[PET-MAD-S 1.6+D3(BJ) (machine-learned potential)] Zr2Sn4S5ClSe6 (space group P3m1), pair in the middle configuration: interaction energy of the pair (negative for attraction) = 0.291 eV
[DFT (r2SCAN)] SrCaRu2Pb4O12 (space group P-1): magnetic moment = 0.20 μB/atom
[DFT (LDA)] HgSnSe (mercury tin selenide) (space group P3m1), (11-20)-oriented surface, 4.1 Å thin film (remark: doubtful: it includes the strain energy of another functional's geometry): surface energy = 0.36 J/m2
[DFT (r2SCAN)] intermetallic SrMgPd2 (space group R-3m), (10-10)-oriented surface, 7.8 Å thin film: work function = 3.15 eV
[PET-OMat-S (machine-learned potential)] Ba4As (barium arsenide) (space group I4/m), neutral barium interstitial, in the barium-rich limit, using a cell of 25 atoms: formation energy = 1.37 eV
[hybrid DFT (HSE06)] Ti2CoGa (space group P4/mmm), (110) surface, 9.8 Å film: calculated band gap = 0.00 eV
[hybrid DFT (HSE06)] ScHf3Ir12 (space group P4/mmm), neutral Hf vacancy (site 2 of 2), 32-atom cell, from the pure elements (remark: doubtful: it includes the strain energy of another functional's geometry): formation energy = 6.89 eV
[TASK] intermetallic Zr2RuZn (space group P4/mmm), (110)-oriented surface, 6.9 Å thin film: density of states within about 0.2 eV of the Fermi level = 0.594 states/eV per atom